tungsten cluster (3 atoms) on SiO2 (α-cristobalite, (101) surface, 4.9 Si-H per nm²), lowest form found, unreacted with the surface; rev-vdW-DF2 (remark: the same calculation in r2SCAN+rVV10 missed its lab check; rests on an intact structure that is metastable against reacting with the surface); Eb/n relative to isolated adatoms (positive = attractive) 3.40 eV; energy per atom relative to the bulk metal 4.94 eV; binding energy per atom relative to free atoms (positive = bound) 3.80 eV
Ni_6/β-Si3N4(10-10) with surface NH2 and NH densities of 4.5 and 4.5 nm⁻², respectively, lowest form found, unreacted with the surface; HSE06+D3(BJ)//r2SCAN+rVV10 (remark: the same calculation in r2SCAN+rVV10 missed its lab check; may include a change of the surface itself; an atom lies within the surface; the program warned about an electronic state); Eb/n relative to isolated adatoms (positive = attractive) 1.25 eV
Re_5 cluster on a 1T-PtSe2 monolayer, lowest form found, unreacted with the surface; rev-vdW-DF2 (remark: the same calculation in r2SCAN+rVV10 missed its lab check; rests on an intact structure that is metastable against reacting with the surface); Eb/n relative to isolated adatoms (positive = attractive) 2.43 eV; energy per atom relative to the bulk metal 3.15 eV; binding energy per atom relative to free atoms (positive = bound) 4.93 eV
Pd_6/ZnO(10-10) (wurtzite, bare surface), lowest form found, unreacted with the surface; GGA-PBEsol (remark: the same calculation in r2SCAN+rVV10 missed its lab check); Eb/n relative to isolated adatoms (positive = attractive) 1.05 eV; single-atom removal energy, referenced to an isolated adatom on the surface 1.40 eV; energy per atom relative to the bulk metal 1.32 eV; binding energy per atom relative to free atoms (positive = bound) 3.12 eV; fragmentation energy, N → 4 + 2 atoms, both fragments adsorbed 2.18 eV; fragmentation energy, N → 3 + 3 atoms, both fragments adsorbed 2.07 eV
a 4-atom Fe cluster on bare GaN(10-10), lowest form found, unreacted with the surface; r2SCAN+rVV10 (remark: this method missed its lab check; the intact adatom is only metastable; rests on an intact structure that is metastable against reacting with the surface; the flat form isn't level); Eb/n relative to isolated adatoms (positive = attractive) 0.58 eV; single-atom removal energy, referenced to an isolated adatom on the surface 1.02 eV
a 3-atom Cu cluster on bare InP(110), lowest form found, unreacted with the surface; GGA-PBEsol (remark: the same calculation in r2SCAN+rVV10 missed its lab check; an atom lies within the surface; may include a change of the surface itself; includes the cost of raising sunken adatoms to the surface; the intact adatom is only metastable; rests on an intact structure that is metastable against reacting with the surface; the flat form isn't level); Eb/n relative to isolated adatoms (positive = attractive) 0.37 eV
3-atom Pt cluster adsorbed on Si(111) whose top Si atoms each carry one CH3, lowest form found, unreacted with the surface; r2SCAN+rVV10 (remark: this method missed its lab check; may include a change of the surface itself; includes the cost of undoing the adatoms' reaction with the surface; includes a reaction with the surface; rests on an intact structure that is metastable against reacting with the surface); Eb/n relative to isolated adatoms (positive = attractive) -0.80 eV
6-atom Fe cluster on hydroxylated monoclinic HfO2(-111), with 2.3 terminal OH and 2.3 bridging OH per nm², lowest form found, unreacted with the surface; HSE06+D3(BJ)//r2SCAN+rVV10 (remark: the same calculation in r2SCAN+rVV10 missed its lab check; rests on an intact structure that is metastable against reacting with the surface; the program warned about an electronic state); Eb/n relative to isolated adatoms (positive = attractive) 0.62 eV; binding energy per atom relative to free atoms (positive = bound) 2.24 eV; fragmentation energy, N → 4 + 2 atoms, both fragments adsorbed 1.59 eV